When H_i near the Al2O3/Al0.25Ga0.75N(0001) interface (Ga-face (0001) Al0.25Ga0.75N against a-Al2O3, interface 1, 3.8 Å into the amorphous side, neighbours 1 O (charge +1) or 2 Al (charge -1)) is calculated with HSE (remark: one site in one model; one charge is only metastable; its depth differs with its charge; this method missed its lab check), the defect transition level (+1/0) above EV of Al0.25Ga0.75N is 4.62 eV, the depth of the (+1/0) level below the Al0.25Ga0.75N conduction band minimum is -0.90 eV, the Et − Ev (+1/0), a-Al2O3 is 5.15 eV and the energy from the +1/0 transition level up to the amorphous Al2O3 CBM is 0.29 eV.
We ran HSE on an N dangling bond bonded to two Si and one Ga, close to the interface of Si3N4 on polar Al0.25Ga0.75N faces (1.4 Å into the amorphous Si3N4 from interface 1, the metal face, (0001), of Al0.25Ga0.75N against Si3N4) (remark: one site in one model; the glass itself may hold the carrier; this method missed its lab check) and found that its defect transition level (0/-1) above EV of Al0.25Ga0.75N is 0.78 eV, its depth of the (0/-1) level below the Al0.25Ga0.75N conduction band minimum is 2.94 eV, its Et − Ev (0/-1), a-Si3N4 is 0.10 eV and its energy from the 0/-1 transition level up to the amorphous Si3N4 CBM is 4.34 eV.
We ran HISS on a Ga dangling bond (backed by three N) with Si in place of the Ga near the interface of SiO2 on the polar faces of Al0.25Ga0.75N (site in Al0.25Ga0.75N, distance to interface 1 = 0.6 Å, Al0.25Ga0.75N(0001) metal face next to SiO2) (remark: one site in one model; one charge is only metastable; the defect moves or rebonds away from this site; the same calculation in HSE06 missed its lab check) and found that its defect transition level (-1/-2) above EV of Al0.25Ga0.75N is 4.73 eV.